r2SCAN meta-GGA gives the (11-20) surface plane of Pb2SeTe [R-3m, #166] (6.7 Å film) a workfunction of 4.42 eV.